Calculated properties

Q: What does GGA-PBEsol give for tetragonal Br2I2K2Mg (I4/mmm) (remark: doubtful)?
A: The directional harmonic mean hole mass ⟨1/mh*⟩⁻¹ is 1.280 m₀.